DFT results

formula & case & method & WBI_min(La–OH2) & max. WBI(La–OH2) \\
\hline
[La(H$_{2}$O)$_{9}$]³⁺ dissolved in water & tricapped trigonal prismatic, singlet & ωB97M-V/SMD//B3LYP-D4 with no outer waters & 0.24 & 0.26 \\